Simulation summary

lonsdaleite germanium, [11-20]–[0001] shear strain: +2.4% by PET-MAD-S 1.6 (machine-learned potential) → energy relative to the unstrained structure 1.340 meV atom⁻¹, shear stress 0.769 GPa
magnesium titanate (space group No. 12), +1% biaxial strain parallel to (001) by DFT (PBEsol) → computed band gap Eg 2.8 eV [experiment: unstrained MgTiO3 (geikielite, R-3): band gap 3.7 eV]
L12 LaPb3 (space group No. 221) by rev-vdW-DF2 (remark: without LO-TO splitting) → highest phonon wavenumber at q = 0 (without LO–TO splitting) 110 1/cm
V2AgO4 (space group No. 141), spin-restricted by r2SCAN meta-GGA (remark: doubtful: it includes the strain energy of another functional's geometry) → relative energy vs. FM start 556.9 meV per V atom
LuLaRu6Ge4 (space group No. 191), P = 3 GPa by PET-OMat-S (machine-learned potential) → cell volume per atom 17 Å³ per atom
PbZn4Se5 (space group R3m) by B3LYP → computed band gap Eg 1.7 eV
ordered ReSe1.5Te0.5 (space group No. 156) by rSCAN → total magnetic moment per atom 0.1 μ_B/atom
SrPbZr2O6 (space group No. 121), -3% biaxial strain parallel to (001) by DFT (PBEsol) → cell volume per atom 13 Å³ per atom
ZrSi2C3 (space group No. 186) by GLLB-SC → average electron effective mass 0.61 mₑ
Ga2NP (space group No. 156) by DFT (PBEsol) → length of lattice vector a 3.504 Å, c 5.845 Å, ρ_calc 4.929 g/cm^3, avg. NN distance rNN 2.065 Å
RuRhNiAl3 (space group P4mm) by PET-OMat-S (machine-learned potential) → lowest zone-centre optic mode frequency (negative when imaginary) 116.3 1/cm
NiPd (space group R-3m), at 3 GPa by EAM (force field) → cell volume per atom 13 Å³ per atom